Simulation summary

We ran AM05 on Rb2Cd2SSe2 (C2/m) and found that its electron band mass is 0.21 mₑ. When Sc2MoGa5 (I4mm) is calculated with PET-OMAD-S (machine-learned potential), the incompressibility is 107 GPa.